Computed values

According to a mean-field microkinetic model on rev-vdW-DF2 (worse than guessing on published processes), Ru grown on Ru(0001) by thermal Ru(EtBz)(CHD)/HI/H2 ALD (doses: 10 Pa for 2 s then 100 Pa for 10 s then 100 Pa for 10 s, with 5 s purges, PhEt: ethylbenzene, chd: 1,3-cyclohexadiene) (remark: this model missed its lab check; the model has no sink for the precursor's carbon, so any that stays limits growth; no growth of Ru, with solid C favoured; that may be false, as this functional puts deposition too far uphill) has a net Ru growth per cycle (300 °C) of 0.076 atoms/nm².
At the optB88-vdW//rev-vdW-DF2 level, CHCHCHCHCHCH* on Rh(100) (remark: the same calculation in rev-vdW-DF2 missed its lab check) shows a formation energy (against CH4(g) and H2(g)) of 4.34 eV.
At the HSE06 on r²SCAN+rVV10 geometries level, a 0°-aligned CdCl2-on-SnSe2 heterobilayer with AbC-BcA stacking order (stacking written from the bottom layer up, anion sites capitalized, lattice mismatch fully accommodated by strain) (remark: not checked against measurements) shows a valence band maximum relative to the vacuum above (at 0.25 of the way from Γ to M) of -6.493 eV, a share of the valence band maximum on layer 1 from the bottom of 100 %, a share of the valence band maximum on layer 2 from the bottom of 0.00 %, a conduction band minimum relative to the vacuum above (at M) of -5.032 eV, a share of the conduction band minimum on layer 1 from the bottom of 99 % and a share of the conduction band minimum on layer 2 from the bottom of 1 %.
According to PBE0-D3(BJ) on a saddle from the learned potential OrbMol-v2, the gas-phase abstraction NbH3Cp2 + O → NbH2Cp2 + OH (remark: not checked against measurements; DFT didn't confirm this saddle) has a transition-state electronic energy relative to the separated reactants (triplet path) of -5.1 kJ/mol.
At the r²SCAN+rVV10 level, a free-standing HfO2 slab (parent phase: polar orthorhombic Pca21, orientation: (111), cation layers: 6) (polar axis c, with 1 × (OH⁻ added on the positive face and H⁺ added on the negative face), doped with 1 Ti for Hf per 45 Å² cell, dopants in the outermost cation layer at the polarization's positive face) (remark: not checked against measurements; sensitive to the arrangement of H) shows a change on doping in the vacuum-level step (polarization's positive face minus polarization's negative face) of 0.02 eV.
According to ωB97X-D3(BJ), the transition state of the gas-phase reaction MoH2Cp2 + C6H5OH → MoH2(OC6H5)Cp + CpH (singlet path; second reactant: a molecular model of a phenolic hydroxyl; surface modeled: an oxidised carbon mask, or a resist) has a Mo-C distance (breaking bond) of 2.17 Å, a Mo-C Mayer bond order (breaking bond) of 1.94, a H-O distance (breaking bond) of 1.23 Å, a H-O Mayer bond order (breaking bond) of 0.38, a Mo-O distance (forming bond) of 2.14 Å and a Mo-O Mayer bond order (forming bond) of 0.35.
At the RPBE on r²SCAN geometries level, an Be atom occupying an Nb site in amorphous NbN (unweighted average over sites) (remark: not checked against measurements; a learned potential made the glass; some hops end in hardly any well; sites were chosen for an easy hop of the host's atom) shows a barrier to hop into a neighbouring Nb vacancy of 0.79 eV.
At the r²SCAN+rVV10 level, the etch step (*Si)GeHCl2 + H(g) → *Si• + GeH2Cl2(g) (H• breaking the last Ge-Si back bond, from the Ge side) on Si(111), with one H on each top Si atom (1.15 nm² cell) shows a zero-point correction to the adsorption energy before reaction of 0.02 eV and a zero-point correction to the reaction energy (from the separated reactants to the separated products) of 0.19 eV.